YIn3O6 [R3, No. 146] | LDA (remark: doubtful: it includes the strain energy of another functional's geometry) | E_form -2.31 eV atom⁻¹